Formula  Symmetry  Case  Functional  Remark  Surface energy [J/m2]
MoIr₃Al₂(1 1 0) surface  P4/mmm, no. 123  12.2 Å film  HSE  doubtful: it includes the strain energy of another functional's geometry  2.75
Co₂Ni(1 0 0) surface  I4/mmm, no. 139  6.1 Å film  LDA  doubtful: it includes the strain energy of another functional's geometry  3.33